formula  symmetry  system  theory  density of states within about 0.4 eV of the Fermi level [states/eV per atom]
Ge2Ni6Si  #189  platinum-for-nickel substitution (Pt_Ni) (13-fold site), on 1 of 18 sublattice sites  DFT (PBEsol)  0.354